DFT results

With GGA-PBEsol, we obtain for a single molybdenum atom on the (10-10) face of ruthenium an energy change for site exchange with a surface atom of -0.137 eV.

Calculations on the band of the antisymmetric Hf-Cl stretch of Cl bonded to Hf (mixed with the torsion of OH bonded to Si; one mode per cell) at the reacting site before the step O-HfCl3* + N2H4 → O-HfCl2(NHNH2)* + HCl (earlier: HfCl4 binds at O-H and loses Cl as HCl) on OH-terminated α-cristobalite SiO2(101) with 4.9 single Si-OH groups per nm² (lateral cell size 1.6 nm²) with rev-vdW-DF2 yield a mean length of the bonds involved in the stretch of 2.375 Å.

Calculations on the dissociation of an isolated MoFCl molecule into MoF and Cl⁻ upon capture of a free electron with B2GP-PLYP-D3(BJ)//ωB97X-D3(BJ) (remark: not checked against measurements) yield a 0 K thermochemical limit for the reaction of 0.60 eV.

Calculations on *AlBr2 → *AlBr + *Br on Al3Ta(110) (Al-terminated) with rev-vdW-DF2 (remark: this method missed its lab check) yield a barrier height from the adsorbed reactant to the transition state of 0.62 eV.

Calculations on Sr-doped m-Hf0.5Zr0.5O2 (P21/c), 3.12 cat% Sr, with 1.56% compensating O vacancies (coherent with the (001) plane of the polar phase at -1% biaxial strain, in its own most stable orientation, one SQS supercell (Zr16Hf15SrO63)) with r2SCAN+rVV10 yield an average dynamical charge of Sr, Born (transverse) of 2.68 e, an average dynamical charge of Hf, Born (transverse) of 5.16 e, an average dynamical charge of Zr, Born (transverse) of 5.23 e and an average dynamical charge of O, Born (transverse) of -2.60 e.

Calculations on the reaction O(surface) + 2 HCl(g) → 2 Cl(surface) + H2O(g) on surface obtained from bare rutile TiO2(110) by removing 0.9 O per nm² and incorporating 2 Cl for every O lost (lateral cell area of 1.15 nm²) with HSE06//r2SCAN+rVV10 (remark: not checked against measurements; a rebuilt layer, which a real surface needn't reach; sensitive to the slab's thickness) yield a mean differential reaction energy over the range from zero to this coverage of -1.04 eV.

With r2SCAN+rVV10, we obtain for initially bare Si0.5Ge0.5(100), with buckled dimers (p(2×2)), after adsorbing 1.6 F per nm² (lateral cell area of 1.23 nm²) (remark: one random arrangement of the alloy) a number of broken back bonds per cell of 0.0.

With HSE06-D3(BJ)//r2SCAN+rVV10, we obtain for the etch step (*Ge)GeBr3 → *GeBr + GeBr2(g) (GeBr2 leaving; once the site has reacted with 2 Br2) on Br/Ge(100)-(2×1) with Br-Ge-Ge-Br dimers (periodic slab with a lateral area of 1.28 nm²) (remark: includes the strain of a crowded layer; its k-points omit Γ, so the gap may be too wide; may include the relief of strain in an etched pit; other bonds change too) a calculated thin-slab E_gap incl. surface states after reaction and desorption of any volatile product of 1.47 eV, a highest occupied energy level of the slab relative to vacuum after the reaction step and removal of any gaseous product of -6.30 eV and a lowest unoccupied eigenvalue of the reacted slab, referenced to the vacuum level, with no gas-phase products present of -4.83 eV.